When Cu₃Ni (Pm3̄m, #221) is calculated with GGA-PBE, the calculated density is 8.884 g/cc, the ⟨dNN⟩ is 2.545 Å, the unit-cell parameter a is 3.599 Å, the mean nearest-neighbour (NN) distance of nickel for a coordination number of 12 is 2.545 Å and the mean nearest-neighbour (NN) distance of copper for a coordination number of 12 is 2.545 Å.

We ran PBE+D3(BJ) on CuS₂ (Pnnm, #58) and found that its calculated electronic band gap is 0.0 eV. When CuS2 (pyrite, Pa-3) is measured, the band gap is 0 eV (a metal, no gap).